compound & space group & system & method & calculated bandgap energy [eV] & expt. \\
\hline
NaAg2InCl6 & R3 & -4.5% biaxial strain in the (0001) plane, other dimensions held & HSE06 & 3.47 & - \\
Al2AgS3I & Cm, #8 & - & HSE06 & 2.89 & - \\
Cu4SrBaO6 & C2/m, #12 & - & PBEsol & 0.00 & - \\
AlInBeSe2S2 & C2, #5 & - & RS-DDH & 2.97 & - \\
AlIn3P2Sb2 & Cmm2, #35 & - & GW (G₀W₀@HSE06) & 0.77 & - \\
In6NP2As3 & P3m1, #156 & (0001) biaxial strain, ε = -2% & LDA & 0.00 & - \\
PdZrSi2 & R-3m, #166 & - & HSE06 & 0.00 & - \\
GaAlIn2P3As & Cm, #8 & (010) biaxial strain, ε = +1% & DD-r²SCANH & 1.76 & - \\
Zn2HgCdMg2Te6 & P2, #3 & - & r²SCAN+SOC & 0.71 & - \\
Mn4HgS2Te3 & R3m, #160 & cell parameters taken from HgZn4S2Te3 & PBEsol+DMFT & 1.25 & - \\
NiCN2 & R-3m & -3% biaxial strain in the (0001) plane & evGW0@r²SCAN & 3.26 & - \\
rock-salt SrO & Fm-3m & at 16 GPa & r2SCAN & 3.68 & SrO (Fm-3m) at ambient pressure: band gap 5.77 eV \\
BeCdSe2 & I-42d & - & LDA & 1.82 & - \\
InB4PSb4 & I-4, #82 & - & RS-DDH+SOC & 0.95 & - \\
ZnHgBe2S4 & Cm, #8 & cell parameters taken from Be2HgZnSe4 & HSE06 & 2.36 & - \\
1T-HfSe2 & - & - & HSE06+D3(BJ) & 1.16 & band gap 1.13 eV (n-type) \\